| Crystal | Space group | System | Theory | Remark | Maximum zone-center phonon frequency (no LO-TO splitting) [1/cm] |
|---|---|---|---|---|---|
| SiBr4 (tetrabromosilane) | I-42m | under 2 GPa | DFT (LDA) | without LO-TO splitting | 476 |
| Pd2Mg3 | P-3m1 | - | hybrid DFT (HSE06) | without LO-TO splitting | 275 |